First-principles data

[rev-vdW-DF2] hydroxylated monoclinic HfO2(-111), with 2.3 terminal OH and 2.3 bridging OH per nm², band of the bend of OH bonded to two Hf (the lower in wavenumber of 2 such; 2 modes per cell) at the reacting site before the step O-H* + HfBr4 → O-HfBr3* + HBr, 1.3 nm² cell (remark: not checked against measurements): out-of-plane IR intensity per cell = 49 km/mol
[r2SCAN-D4//ωB97X-D3(BJ)] dipolar dissociation (DD) channel e⁻ + RuO₂I₂ → O⁻ + [RuOI₂]⁺ + e⁻ (gas phase) (remark: not checked against measurements): 0 K thermochemical threshold energy = 11.58 eV
[r2SCAN + Boltzmann transport] LuOs2 (P63/mmc) (remark: this method missed its lab check; the mean free path is too short for Boltzmann transport to be reliable): phonon-limited electron mean free path at 295 K along the a axis, calculated as ρλ divided by the phonon-limited resistivity = 1.35 nm, λ_c at 295 K, electron mean free path from (ρλ)_c/ρ_ph,c = 1.32 nm, λ_e along a (current-weighted, T = 295 K) = 1.67 nm, electron mean free path along [001], weighted by contribution to the current, at 295 K = 1.53 nm
[PBEsol ΔSCF on r2SCAN+rVV10 geometries] 4H-SiC(0001) surface with each topmost Si atom capped by one H atom, Hf atom (in Cl3Hf; bonded to 3 Cl, and to Si of the surface) of the adsorbed product of the step Si-H* + HfCl4 → Si-HfCl3* + HCl, areal coverage of 1.02 per square nanometer (remark: not checked against measurements; the product may have lower forms; less sure for a transition metal in a compound): Hf 4f7/2 BE shift from Hf with 4 bonded Cl neighbors in HfCl₄ vapor = -1.94 eV
[HSE06 at r2SCAN's lattice] alpha-quartz SiO₂, Hf_Si-P_Si pair, C1-symmetric defect with net charge +1: ⟨d(P–O)⟩ over 4 O neighbors of the defect P = 1.527 angstrom
[LDA] rutile TiO2 with 1 Sc for Ti and 1 Cl for O in 8 formula units, lowest arrangement found, stress-free, space group Cm, the ideal rutile cell's axes a ≤ b (remark: the same calculation in r2SCAN+rVV10 missed its lab check; the cell is polar, so this may be a frozen ferroelectric's response; undoped rutile TiO2 comes out much too soft): a-axis soft-mode frequency = 50 cm-1, soft-mode frequency along the b axis = 50 cm-1, c-axis soft-mode frequency = 130 cm-1, Δε_soft/ε_ion along a = 0.41, proportion of the ionic dielectric response along b arising from the soft phonon = 0.30, soft-mode fraction of the ionic dielectric tensor component ε_ion,cc = 0.24
[ωB97M(2)//PBE0-D3(BJ)] gas-phase reaction [WF5]2 → 2 WF5 (remark: not checked against measurements; a ground state's spin is unsure): dissociation enthalpy (T = 298 K) = 155.9 kJ/mol
[optB88-vdW//r2SCAN+rVV10] amorphous Al2O3 with 7.2 OH per nm², MoCl5 adsorbed on a full inhibitor layer of trichloro(propyl)silane (bound by Si(nPr)Cl3 + H* → SiC3H7Cl2* + HCl; 2.7 per nm²), 1.11 nm² cell (remark: not checked against measurements; one patch of a glass that a learned potential made; the slab has a lower form): E_ads of the molecule (negative = bound) = -1.07 eV
[optB88-vdW//rev-vdW-DF2] reaction MoCp(CO)2(NO)(g) + 4 H2O(g) → Mo(s) + 7 CO(g) + 13/2 H2(g) + 1/2 N2(g) (remark: this method missed its lab check, putting depositions too far uphill): ΔE_el for the reaction = 7.77 eV, reaction Gibbs energy at 200 °C with all gaseous species at partial pressures of 1 bar = 0.35 eV, reaction Gibbs energy at 300 °C with all gaseous species at partial pressures of 1 bar = -0.87 eV, reaction Gibbs energy at 400 °C with all gaseous species at partial pressures of 1 bar = -2.10 eV
[HSE06] monoclinic ZrHfO₄ (Pc), W_Hf-V_Zr pair, alloy with ordered site occupancies, energetically preferred defect structure taken separately for each charge (remark: the supercell may bias an open shell's anisotropy; not checked against measurements): (-2/-3) charge transition level above the VBM at -1.5% hydrostatic volume change = 3.599 eV, (-2/-3) charge transition level above the VBM at +1.5% hydrostatic volume change = 3.632 eV, Fermi level above E_V at which the stable charge state changes between -2 and -3, with -2% biaxial strain in the (001) plane = 3.589 eV, Fermi level above E_V at which the stable charge state changes between -2 and -3, with +2% biaxial strain in the (001) plane = 3.725 eV, (-2/-3) charge transition level above the VBM at -1% strain under uniaxial stress along [100] = 3.536 eV, (-2/-3) charge transition level above the VBM at +1% strain under uniaxial stress along [100] = 3.682 eV
[RPBE on r2SCAN geometries] Ti-site Ir in amorphous Ru₅₀Ti₅₀, averaged over sites (remark: the same calculation in r2SCAN missed its lab check; a learned potential made the glass; only 1 site gave a value; sites were chosen for an easy hop of the host's atom): relative activation energy for vacancy hopping vs Ti (barrier difference less binding) = 0.39 eV
[optB88-vdW//rev-vdW-DF2] SiClCH₃/NbSi₂(101̄2) (Si-terminated) (remark: the same calculation in rev-vdW-DF2 missed its lab check): reaction energy of formation from gaseous CH₄, SiH₄, HCl and H₂ = -1.21 eV
[r2SCAN ΔSCF on HSE06 geometries] HfO₂/SiO₂/Si(001) stack with Al doping in the dielectric, Hf atom (bonded to 6 O at 1.95 to 2.80 Å; 4.8 Å into the amorphous HfO2 from the SiO2/HfO2 interface nearest the channel's lower face) in a stack (remark: atoms' shifts narrowly missed their lab check; one small model of the interface; a final state kept from drawing electrons into an empty level; the frozen core made Hf's shifts 21% too large in test molecules): ΔBE(Hf 4f) vs. the amorphous HfO₂ interior mean = -0.16 eV
[optB88-vdW//rev-vdW-DF2] the reaction Ru(chd)(CO)3* → Ru(cyclo[CH2CHCHCHCHCH])(CO)3* + H* on Ru(0001) precovered with 7.5 CO per nm², 1.59 nm² cell, chd: 1,3-cyclohexadiene (remark: the same calculation in rev-vdW-DF2 missed its lab check on clean surfaces' barriers; the barrier may be too high, as the path starts above the reactants' lowest state): E_a from the adsorbed reactant = 1.53 eV, reverse activation barrier from the separately adsorbed products = 1.34 eV, transition-state energy referenced to the vapor-phase reactant = -1.50 eV
[transition-state theory on rev-vdW-DF2//r2SCAN+rVV10 (no better than guessing on published processes)] clean Cu(111) surface versus an a-SiO₂ surface with 4.1 OH groups per nm², initial uptake of HfCl4 after the inhibitor CF3COOH (100 Pa; a layer with a one-molecule gap in each cell wherever it stays), 10 Pa precursor partial pressure (remark: this method missed its lab check on sticking probabilities; first steps on ideal surfaces, not a film's selectivity; one patch of a glass that a learned potential made; the slab has a lower form; this approach missed its lab check on selectivity; uptake on Cu(111) is rough): log10 of the uptake rate ratio of Cu(111) to SiO₂ at 150 °C = -5.6
[HSE06 on r2SCAN geometries] amorphous indium zinc oxide with an atomic In:Zn ratio of 2:1, O atom (bonded to 1 In and 3 Zn at 1.88 to 2.25 Å), defect-free, melt-quenched sample 2 (remark: such values missed their lab check; a learned potential made the glass): ¹⁷O C_Q = 2.33 MHz
[PBEsol] O-deficient, Ga-doped monoclinic ZrO₂ (P21/c), 12.5% of cation sites holding Ga and 3.12% of O sites empty for charge neutrality, epitaxial constraint: polar phase (001), biaxial strain +2%, orientation of lowest energy for this phase, 1 SQS, Zr₂₈Ga₄O₆₂ (remark: not checked against measurements): shortest axis of the pseudocubic unit cell = 5.084 angstrom, intermediate pseudo-cubic cell parameter = 5.137 angstrom, longest pseudocubic lattice constant = 5.354 angstrom
[rev-vdW-DF2] a 3-layer stack of α-In2Se3 (fourfold side down) in AbBcA BcCaB CaAbC stacking, sites lettered from the bottom, anions in capitals (remark: not checked against measurements; rough, as the gap is nearly or fully closed): layer-layer binding energy per vdW interface = 18.12 meV/Å², electrostatic potential step Δφ across the slab (vacuum above minus below) = -2323.5 mV, out-of-plane 2D polarization (positive upward) = -20.573 pC/m
[LDA] anatase polymorph of TiO₂ with 4 Sc and 4 Ta incorporated substitutionally at Ti sites for every 8 formula units, stress-free P2/c cell, most stable atomic arrangement found, axes from the ideal anatase unit cell (a ≤ b) (remark: the same calculation in PBEsol on the r2SCAN+rVV10 structure missed its lab check): a-axis high-frequency permittivity ε_∞ = 4.64, ε_∞ (E ∥ b) = 4.64, optical dielectric constant along the c axis = 4.51
[rev-vdW-DF2//r2SCAN+rVV10] germanium (100) surface in the 2×1 reconstruction with one chlorine atom at each end of every dimer, etch step (*Ge)2(*GeCl)GeCl + HF(g) → (*Ge)2(*GeCl)GeF + HCl(g) (HF replacing Cl), lateral cell size: 1.28 nm² (remark: not checked against measurements): energy change on adsorption of the intact reactant (negative if bound) = -0.27 eV, ΔE_rxn with reactants and products at infinite separation = 0.38 eV, E(adsorbed products) − E(separated reactants) = 0.22 eV, energy required to desorb the volatile reaction product = 0.16 eV
[r2SCAN + harmonic transition-state theory on rescaled RPBE geometries and vibrations] cubic Ni (Fm3̄m), Hᵢ migration, ferromagnetic state, H₂ pressure of 1 bar, dilute-solution approximation, ignoring quantum tunneling and compound formation (remark: the same calculation in RPBE missed its lab check on activation energies; this functional tends to overestimate metals' moments): common logarithm of the permeability coefficient in atoms per metre per second at 100 °C = 10.6, common logarithm of the permeability coefficient in atoms per metre per second at 400 °C = 14.6, common logarithm of the permeability coefficient in atoms per metre per second at 800 °C = 16.4
[HSE06-D3(BJ)//r2SCAN+rVV10] α-AlF₃ (112̄0) surface, reaction Al* + F* + CH4(g) → Al(CH3)* + HF(g) at a top Al atom (originally bonded to 5 F), in-plane supercell area: 1.39 nm2 (remark: not checked against measurements): energy change on ligand uptake = 1.72 eV
[r2SCAN on r2SCAN+rVV10 geometries] P2O5-SiO2 glass with an atomic ratio Si:P of 8:1 (model composition Si₃₂P₄O₇₄), reaction P-O + HF → P-F + H-O of one molecule with one P-O bond, single site chosen for a low-energy product: bond length 1.59 Å, P under attack with 4 O neighbors, departing O with 2 P neighbors and a bond angle of 132° (remark: barely checked against measurements; the glass is a bond-switching model; other bonds change too; probably about 0.2 eV too low, to judge by coupled cluster on molecules; the highest of 2 saddles; the H passes by way of another atom; a higher saddle may lie on the way): transition-state energy relative to the gas-phase molecule and pristine glass = 1.01 eV, activation barrier ΔE‡ referenced to the molecule's most stable precursor state at the bond = 1.61 eV
[r2SCAN+rVV10] pristine MgO(100), etch step *OH + *OH → *O + H2O(g) (H2O forming from OH and a neighbouring OH; once the site has reacted with 2 HBr), lateral cell size: 1.41 nm² (remark: the saddle covers only a later part of the step; so low a frequency is only rough): ν_imag(TS) (lower bound) = 87 cm-1